{"compound": "triclinic Ca4MgAl2Si3O14", "space_group": "P1", "method": "r²SCAN", "density [g/cm³]": 3.00, "energy above competing phases [meV/atom]": 36, "cohesive energy [eV/atom]": 6.21, "experimental value": "Ca4MgAl2Si3O14 (melilite, P-421m): density 2.95 g/cm³"}
{"compound": "monoclinic Pb5HfTi4O15", "space_group": "Cm", "method": "r²SCAN+U", "density [g/cm³]": 8.28, "energy above competing phases [meV/atom]": 11}
{"compound": "monoclinic Li3Sc(BO3)2", "space_group": "P2_1/c", "method": "r²SCAN", "density [g/cm³]": 2.65, "energy above competing phases [meV/atom]": -5, "cohesive energy [eV/atom]": 5.98}
{"compound": "La2Ni4CuGe3", "space_group": "P-4m2", "method": "r²SCAN", "density [g/cm³]": 7.85, "energy above competing phases [meV/atom]": 2, "cohesive energy [eV/atom]": 4.78, "states at Fermi level [per eV per atom]": 0.67}